First-principles data

According to r2SCAN, near-interface O interstitial in the o-Hf0.5Zr0.5O2(100)/a-Al2O3 stack (0.6 Å into the orthorhombic Hf0.5Zr0.5O2 from interface 1, bonded to 1 Hf + 1 O + 1 Zr at charge 0, bonded to 2 Al + 1 Hf + 1 Zr at charge -2) (remark: one site in one model; the defect moves or rebonds away from this site; its depth differs with its charge; the same calculation in HSE06 missed its lab check) has a trap level Et(0/-2) referenced to EV of orthorhombic Hf0.5Zr0.5O2 of 1.61 eV.

According to HSE06, an O vacancy with added H near the interface of orthorhombic Hf0.5Zr0.5O2(100) on amorphous SiO2 (1.8 Å into the orthorhombic Hf0.5Zr0.5O2 from interface 1) (remark: one site in one model; the passivant doesn't stay bonded at the defect; a nearby site is lower; a lower state of another sort isn't counted; includes a wider rearrangement of the stack; its depth differs with its charge; this method missed its lab check) has a trap level Et(+3/+1) referenced to EV of orthorhombic Hf0.5Zr0.5O2 of 3.45 eV.